Simulation summary

InSr<sub>2</sub>BaN in P4/mmm, no. 123 by r2SCAN+rVV10 → electric field gradient (EFG) V<sub>zz</sub> at barium nuclei -28.6 ×10²¹ V/m², η of the EFG at Ba 0.04, Ba quadrupolar coupling constant C<sub>Q</sub> (absolute value) 163 MHz, Ba NQR frequency ν<sub>NQR</sub> (highest line) 81.7 MHz, electric field gradient (EFG) V<sub>zz</sub> at strontium nuclei -21.3 ×10²¹ V/m², η of the EFG at Sr 0.15
TiGeMoO<sub>6</sub> in P-31c, no. 163 by r2SCAN+U → electric field gradient (EFG) V<sub>zz</sub> at oxygen nuclei 6.67 ×10²¹ V/m², η of the EFG at O 0.70, O quadrupolar coupling constant C<sub>Q</sub> (absolute value) 4.13 MHz, O NQR frequency ν<sub>NQR</sub> (highest line) 1.15 MHz